Calculated properties

| compound | space group | theory | remark | net spin moment [μB/atom] |
|---|---|---|---|---|
| LaPt3B | P4mm | DFT (r2SCAN) | - | 0.00 |
| CsNa4Pt | I4/mcm | DFT (r2SCAN) | - | 0.00 |
| RbIF6 | Fm-3m | DFT (PBE) | - | 0.00 |
| Y6Se11 | C222 | DFT (r2SCAN) | - | 0.00 |
| Cr2Se2BrCl | P3m1 | r2SCAN+rVV10 | - | 1.00 |
| GdPtCu2Zn2 | Amm2 | r2SCAN+rVV10 | - | 1.26 |
| Li5Ba2Zr3N7 | R3m | DFT (r2SCAN) | - | 0.00 |
| KTaSiS5 | P-1 | r2SCAN+rVV10 | - | 0.00 |
| Li2MnO2 | P-3m1 | hybrid DFT (HSE06) | - | 0.00 |
| TiMn4BeGa2 | I4_1/amd | DFT (r2SCAN) | - | 1.39 |
| Sr3PbS4 | Pm-3m | DFT (PBE) | - | 0.00 |
| K2LiTlCl6 | Fm-3m | r2SCAN+rVV10 | - | 0.00 |
| Y3BC3 | Cmcm | DFT (r2SCAN) | - | 0.00 |
| ScPd2Cd | Fm-3m | DFT (r2SCAN) | - | 0.00 |
| LaFe5O12 | P-31m | DFT (r2SCAN) | - | 0.00 |
| TlTbP2Se6 | P2_1 | HSE06+D3 | 4f moments left out | 0.00 |